DFT results

crystal, symmetry, case, method, remark, isotropic hf interaction constant a of ⁶⁹Ga [MHz], axial hyperfine coupling constant b of ⁶⁹Ga (with A∥ = a + 2b) [MHz]
wurtzite GaN, P63mc, "F on N's site next to Mn on Ga's site, charge -1, spin 5/2, about C1 symmetry, nucleus: Ga with 4 N at 1.91 to 1.97 Å, 3.15 Å from the atom with the most spin", PBEsol on HSE06 geometries, the isotropic part lacks core polarization, 12.2, 0.70